Computed values

monoclinic Ca3PdZn in #11 by r²SCAN -> width of hyperbolic range 0.00 eV, mean interband ε2 from 800 to 2500 nm 37
TlCu2Se2 in I4/mmm by r²SCAN -> width of hyperbolic range 0.23 eV, mean interband ε2 from 800 to 2500 nm 6.9